DFT results

Compound & Theory & Remark & Reaction energy relative to isolated adsorbed species, without coadsorbate interactions [eV] \\
\hline
CH2* dissociation to CH* + H* at the (111) surface of molybdenum & rev-vdW-DF2 & not checked against measurements & -0.50 \\
the reaction HCHO* → HCO* + H* on Ru(0001) & optB88-vdW//rev-vdW-DF2 & not checked against measurements & -0.33 \\